ordered In0.2Ga0.8P0.6As0.4 (space group R3m) / DFT (PBEsol) / calculated Eg (direct): 0.710 eV